Simulation summary

## B2 RhAl (Pm-3m), (110) surface, 17.0 Å film
r2SCAN results
electronic DOS in a window of about ±0.2 eV centered on the Fermi energy: 0.275 states/eV per atom

## Bi$_3$SbS$_2$Se$_4$ (Cm, No. 8)
optB88-vdW results
remark: doubtful: the gap is so narrow that the bands may be inverted
directionally averaged hole effective mass (harmonic mean): 0.173 m₀

## Hf$_2$SnS$_6$ (C2/m, No. 12)
HSE06@PBE results
calculated minimum direct band gap: 2.262 eV

## Ta$_2$Si$_3$C$_5$ (R3m, No. 160)
WC results
remark: doubtful: it includes the strain energy of another functional's geometry
formation energy from the elements: 0.01 eV atom⁻¹